(110) monoclinic KFeS2 surface (space group C2/c, #15); r2SCAN; surface energy: 0.2 J/m^2
(101) orthorhombic ReIr surface (space group Pmma, #51); r2SCAN; surface energy: 3.6 J/m^2